First-principles data

formula, space group, system, theory, free-carrier plasma energy [eV]
LiPd6ZnIn4, P-3m1, -, "r2SCAN, from the optical spectrum", 7.23
ZrRhSi, Pnma, -, "r2SCAN, from the optical spectrum", 3.01
Hg2InNbS2, P-6m2, -, "r2SCAN+rVV10, from the optical spectrum", 4.54
CoPtO2 (platinum cobalt oxide), P6_3/mmc, -, "r2SCAN, from the optical spectrum", 4.78
Ba8Pd3, R-3, -, "r2SCAN, from the optical spectrum", 1.17
BaPtBi, P6_3/mmc, "wavelength: 633, thickness: 10", "PBEsol, from the optical spectrum", 3.77
ScMg6AlB4, P-6m2, -, "r2SCAN, from the optical spectrum", 5.50
BaHf2Se4, C2/m, -, "r2SCAN+rVV10, from the optical spectrum", 3.67